4H-SiC(0001) slab with one OH adsorbed on each top-layer Si atom, etch step (*C)3Si(OH) + HF(g) → (*C)2SiF(OH) + *CH (HF breaking the Si-C back bond), lateral cell size: 0.98 nm² / r2SCAN+rVV10 (remark: on the hexagonally stacked one of this polytype's two terraces) / ZPE(TS) − ZPE(adsorbed reactant) -0.12 eV / vibrational zero-point correction to the saddle-point energy relative to the infinitely separated reactants -0.03 eV / change in zero-point energy upon adsorption, before reaction 0.09 eV / zero-point term in the energy of reaction, referenced to the separated reactants 0.12 eV
clean stepped Si(001)-2×1 with rebonded SB steps, reaction SiH3CH3(g) → SiH2CH3* + H* (dissociative adsorption) at the two atoms of the upper terrace's last dimer (bare Si and bare Si), 4.73 nm² simulation cell / r2SCAN+rVV10 (remark: a structure isn't fully relaxed; the steps were kept buckled, though a level form with spins is lower in some methods) / zero-point correction to Ea from the adsorbed state -0.01 eV / change in zero-point energy on adsorption, before reaction 0.02 eV
otherwise clean Si(001)-(2×1) with all first-layer atoms being Ge, reaction Si2H5* → SiH2* + SiH3* (decomposition of an adsorbed fragment; the group's SiH3 moves to a surface Ge atom that is three or more bonds from its site, and its Si atom bonds to a surface Ge atom that is two bonds from its site) at the two atoms of one dimer (Ge-Si2H5 and Ge-H), 2.36 nm² simulation cell / r2SCAN+rVV10 / zero-point vibrational energy correction to the barrier height -0.06 eV
(101̄0) surface of AlN with one NH₂ bonded to each outermost aluminum atom and one H to each outermost nitrogen atom, etch step *Al + *NH2 + HF(g) + H2O(g) → *Al-F + H2O(g) + NH3(g) (HF turning NH2 into NH3, with H2O as the proton's relay), lateral cell size: 0.93 nm² / r2SCAN+rVV10 / zero-point correction to the activation barrier (from an intermediate) 0.02 eV / vibrational zero-point correction to the saddle-point energy relative to the infinitely separated reactants 0.27 eV / ZPVE correction to ΔE_coads of the two molecules in the pre-reaction state 0.17 eV / ΔE_ZPE (separated reactants → separated products) 0.04 eV
α-cristobalite SiO₂(101) surface with 4.9 single silanol groups/nm², reaction O-GaMe2* + H → O-GaMe(CH2)* + H2 (hydrogen abstraction by a radical; following O-H* + GaMe3 → O-GaMe2* + CH4; the grafted Ga is bonded to one O and one OH of the surface), computational cell spanning 1.63 nm^2 / r2SCAN+rVV10 / ΔE_ZPE for the forward barrier from the adsorbed state -0.06 eV / ΔE_ZPE of the TS, referenced to infinitely separated reactants -0.06 eV / ZPE contribution to ΔE_rxn (separated products relative to separated reactants) -0.09 eV
GaAs(110) surface, no adsorbates or surface termination groups, reaction HfCl4 → HfCl3* + Cl* (dissociative adsorption), 1.35 nm² simulation cell / r2SCAN+rVV10 / zero-point correction to Ea from the adsorbed state 0.00 eV / ZPE contribution to the saddle-point energy relative to the separated reactants 0.01 eV / change in zero-point energy on adsorption, before reaction 0.01 eV / change in the product's energy relative to the separated reactants on including ZPE 0.02 eV
W(110) with 0.9×10¹⁴ cm⁻² F adsorbed on the terrace, etch step *WF4 + *F → WF5(g) (the W is an adatom, and takes F from the terrace), in-plane supercell area: 1.13 nm2 / r2SCAN+rVV10 / ΔE_ZPE for the activation barrier 0.01 eV
HfO₂(1̄11) (monoclinic, fluorinated surface, 18.3 F/nm²), ligand transfer F* + Sn(acac)2 → acac* + SnF(acac), which hands acac to a top Hf atom (originally bonded to 5 F and 3 O), in-plane supercell area: 1.31 nm2 / r2SCAN+rVV10 (remark: crowded by its periodic images; the starting site has a lower form; the surface is metastable, as it has a lower form) / zero-point vibrational energy correction to the barrier from the adsorbed state 0.00 eV / change in zero-point energy from the separated reactants to the transition state -0.01 eV
clean Rh(111), etch step HF(g) → F (on 3 Rh) + H (on 3 Rh) (HF breaking its H-F bond), in-plane supercell area: 0.99 nm2 / r2SCAN+rVV10 (remark: r2SCAN+rVV10's magnetism here may be an artefact) / zero-point vibrational energy correction to the barrier from the adsorbed state -0.14 eV / change in zero-point energy from the separated reactants to the transition state -0.12 eV / ZPVE correction to the adsorption energy before reaction 0.02 eV / zero-point correction to ΔEr, infinitely separated reactants to product -0.05 eV
hydroxylated (001) surface of monoclinic ZrO₂, bearing 7.5 bridging OH groups per square nanometre, reaction O-H* + HfCl4 → O-HfCl3* + HCl (first ligand exchange), 1.07 nm² simulation cell / r2SCAN+rVV10 (remark: the saddle covers only a later part of the step) / zero-point correction to Ea from the adsorbed state -0.12 eV / ZPE contribution to the saddle-point energy relative to the separated reactants -0.09 eV
otherwise clean Ge(001)-2×1, strained by −3.0% in its plane, reaction SiH2* → SiH* + H* (decomposition of an adsorbed fragment; the group's H moves to a surface Ge atom that is two bonds from its site) bridging the two atoms of one dimer (Ge and Ge), 2.41 nm² cell / r2SCAN+rVV10 (remark: the surface rearranged as it relaxed) / zero-point vibrational energy correction to the barrier height -0.11 eV / difference in zero-point energy between products and reactants (products minus reactants) -0.03 eV
clean InP(110), reaction H2S(g) → SH* + H* (dissociative adsorption; SH goes to the In atom and H to the P atom) at two top atoms that surface each other across a trough (bare In and bare P), 1.47 nm² cell / r2SCAN+rVV10 / ΔE_ZPE for the forward barrier from the adsorbed state -0.09 eV / ΔE_ZPE of the TS, referenced to infinitely separated reactants -0.03 eV / ZPE contribution to the adsorption energy of the intact reactant 0.06 eV / zero-point correction to the reaction energy (from the separated reactants to the product) 0.05 eV
hydroxylated α-Al2O3(0001), with 15.3 bridging OH per nm², reaction O-H* + ZrCp(NMe2)3 → O-Zr(C5H5)(NMe2)2* + HNMe2 (first ligand exchange), 1.37 nm² cell / r2SCAN+rVV10 / zero-point correction to Ea from the adsorbed state -0.13 eV / ZPE contribution to the saddle-point energy relative to the separated reactants -0.11 eV / change in zero-point energy on adsorption, before reaction 0.01 eV / ZPE(separated products) − ZPE(separated reactants) -0.04 eV
clean Pd(111), reaction MoO2Cl2 → MoO2Cl* + Cl* (dissociative adsorption), 1.05 nm² simulation cell / r2SCAN+rVV10 (remark: r2SCAN+rVV10's magnetism here may be an artefact) / zero-point correction to Ea from the adsorbed state 0.00 eV / ZPE contribution to the saddle-point energy relative to the separated reactants -0.01 eV / change in zero-point energy on adsorption, before reaction -0.01 eV / change in the product's energy relative to the separated reactants on including ZPE -0.01 eV
Al₀.₂₅Ga₀.₇₅N (101̄0) surface, otherwise clean, reaction CH3* + H* → CH4(g) (recombinative desorption) at two bonded surface atoms (Ga-CH3 and N-H), 1.29 nm² simulation cell / r2SCAN+rVV10 (remark: one random arrangement of the alloy) / zero-point vibrational energy correction to the barrier height -0.14 eV / ZPE correction to the reaction energy, with separated products as the final state -0.07 eV
(0001) surface of β-Si₃N₄ covered by 6.0 NH₂ and 6.0 NH per nm², reaction N-H* + Hf(OtBu)4 → N-Hf(OtBu)3* + tBuOH (first ligand exchange), 1.50 nm² simulation cell / r2SCAN+rVV10 / zero-point correction to Ea from the adsorbed state -0.13 eV / ZPE contribution to the saddle-point energy relative to the separated reactants -0.13 eV / change in zero-point energy on adsorption, before reaction 0.00 eV / ZPE(separated products) − ZPE(separated reactants) -0.01 eV
H/Si(001)-(2×1), H-covered everywhere but the reaction site, reaction SiHCl3(g) → SiHCl2* + Cl* (dissociative adsorption; SiHCl2 goes to the Si atom and Cl to the Ga atom) at the two atoms of one dimer (bare Si and bare Ga), 2.36 nm² simulation cell / r2SCAN+rVV10 / zero-point correction to Ea from the adsorbed state -0.02 eV / ZPE contribution to the saddle-point energy relative to the separated reactants -0.01 eV / change in zero-point energy on adsorption, before reaction 0.01 eV / change in the product's energy relative to the separated reactants on including ZPE -0.01 eV
otherwise clean Si(001)-2×1 with one As atom as the first atom's dimer partner, reaction Cl* + H* → HCl(g) (recombinative desorption) at neighbouring atoms of two dimers in one row (Si-Cl and Si-H), 2.36 nm² simulation cell / r2SCAN+rVV10 (remark: the saddle may be that of another motion) / zero-point vibrational energy correction to the barrier height -0.06 eV
pristine (101) facet of anatase TiO₂, ligand transfer O* + Hhfac → O-H* + hfac*, which hands hfac to a top Ti atom (originally bonded to 5 O), in-plane supercell area: 1.55 nm2 / r2SCAN+rVV10 / zero-point vibrational energy correction to the barrier from the adsorbed state -0.11 eV / change in zero-point energy from the separated reactants to the transition state -0.13 eV / ZPVE correction to the adsorption energy before reaction -0.02 eV / zero-point correction to ΔEr, infinitely separated reactants to product -0.04 eV
Cl-terminated Si₀.₇₅Ge₀.₂₅(001)-(2×1), pseudomorphically strained to Si (−1.0%), reaction SiCl2(g) + Cl* → SiCl3* (insertion in a surface bond) at a surface Si atom, 2.36 nm² simulation cell / r2SCAN+rVV10 (remark: one random arrangement of the alloy) / zero-point correction to Ea from the adsorbed state 0.00 eV / ZPE contribution to the saddle-point energy relative to the separated reactants 0.02 eV / change in zero-point energy on adsorption, before reaction 0.01 eV / change in the product's energy relative to the separated reactants on including ZPE 0.06 eV
otherwise pristine Si(001)-2×1 surface except for one P atom located just underneath the site, reaction GeH3* → GeH2* + H* (decomposition of an adsorbed fragment; the group's H moves to a surface Si atom that is three or more bonds from its site, and its Ge atom bonds to a surface Si atom that is two bonds from its site) at the two atoms of one dimer (Si-GeH3 and Si-H), 2.36 nm² simulation cell / r2SCAN+rVV10 (remark: a bare dimer is flat rather than buckled in some state; its electronic state is in doubt) / zero-point vibrational energy correction to the barrier height -0.10 eV